First-principles data

[SCAN] Pd1 Pt3 Se5 Te3 (R3, no. 146) (remark: doubtful: it includes the strain energy of another functional's geometry): alloy formation enthalpy from the R-3 parent compounds PdPt3Se8 and PdPt3Te8 = -7.655 meV atom⁻¹